Compound & Space group & System & Theory & Remark & Result \\
\hline
triclinic MoIn$_{3}$Al$_{8}$Sb$_{12}$ & P1 & - & r2SCANh & - & calculated band gap 0.65 eV \\
rhombohedral Ce$_{2}$FeRu$_{3}$(11$\bar{2}$3) slab & R$\bar{3}$m & - & r2SCAN+rVV10 & - & work function 3.45 eV \\
CaNb2O4 & Pbcn & - & HSE06 hybrid DFT & - & calculated least direct gap 2.40 eV; calculated band gap with spin-orbit coupling 2.19 eV; density 5.52 g/cm³; energy above competing phases 18 meV/atom \\
rhombohedral CdAlAsSe & R3m & - & r2SCAN+rVV10 & - & net magnetic moment 0.00 μB per atom \\
TaNbO4 & Cmmm & - & r2SCAN meta-GGA & - & bulk modulus 261 GPa \\
V5Se8 & C2/m & - & r2SCAN+rVV10 & - & elongation of the equilibrium shape 1.05; flatness of the equilibrium shape 3.98; share of the equilibrium shape on its main form of face 66 %; mean surface energy of the equilibrium shape 0.42 J/m²; formation energy of a 5 nm particle -0.790 eV per atom; sphericity of the equilibrium shape 0.67 \\
orthorhombic MgHg$_{2}$Se$_{2}$S & Cmc2$_{1}$ & - & r2SCAN+rVV10 & - & lowest optical vibration at Γ 21 cm⁻¹; highest vibration at Γ, with the longitudinal shift 377 cm⁻¹ \\
Ti5Al2CN2 & R-3m & - & r2SCAN meta-GGA & - & density 4.38 g/cm³; energy above competing phases 22 meV/atom; cohesive energy 5.99 eV/atom; states at Fermi level 0.42 per eV per atom \\
Bi4As2Se3 & P-3m1 & - & HSE06 hybrid DFT & - & calculated band gap 0.41 eV \\
TbCuW2O8 & P-1 & - & HSE06 hybrid DFT & 4f levels left out & calculated band gap 2.73 eV \\
rhombohedral LaThN$_{2}$ & R$\bar{3}$m & - & r2SCAN meta-GGA & - & density 9.24 g/cm³; energy above competing phases -12 meV/atom; cohesive energy 6.55 eV/atom; states at Fermi level 0.33 per eV per atom \\
LaCu & Pnma & (101) surface & r2SCAN meta-GGA & on (101), with the saddle 0.09 eV below the gas & barrier to splitting gaseous NH3 in r2SCAN 0.00 eV \\